Simulation summary

Q: What does r2SCAN give for Hf2Ru5SiB2 (P4/mbm)?
A: The modulus of rigidity is 142 GPa, the elastic modulus is 363 GPa, the Poisson's ratio is 0.28, the mass per unit volume is 11.7 g/cm3, the bulk modulus is 270 GPa and the Ranganathan–Ostoja-Starzewski anisotropy index is 0.13.

Q: What does r2SCAN give for SrCuIn6 (P4/mmm)?
A: The modulus of rigidity is 20.4 GPa, the elastic modulus is 53.7 GPa, the Poisson's ratio is 0.32, the mass per unit volume is 6.76 g/cm3, the bulk modulus is 48.5 GPa and the Ranganathan–Ostoja-Starzewski anisotropy index is 0.17.